Computed values

| Crystal | Space group | Theory | Result |
|---|---|---|---|
| monoclinic AcGeO$_{4}$Rb | P2$_{1}$/m, No. 11 | HSE06 hybrid DFT | computed minimum direct band gap 5.18 eV; computed energy gap including spin-orbit interaction 5.16 eV; computed smallest same-k valence-to-conduction gap with SOC 5.16 eV |
| monoclinic Mg$_{2}$N$_{3}$Ta | C2/c, No. 15 | HSE06 hybrid DFT | computed minimum direct band gap 3.44 eV; computed energy gap including spin-orbit interaction 2.66 eV; computed smallest same-k valence-to-conduction gap with SOC 3.44 eV |
| rhombohedral Mn$_{5}$NiO$_{24}$P$_{6}$ | R3, No. 146 | HSE06 hybrid DFT | computed minimum direct band gap 1.51 eV |
| monoclinic AuBr$_{2}$Cl$_{3}$Rb$_{6}$ | C2/m, No. 12 | HSE06 hybrid DFT | computed minimum direct band gap 4.07 eV; computed energy gap including spin-orbit interaction 3.99 eV; computed smallest same-k valence-to-conduction gap with SOC 3.99 eV |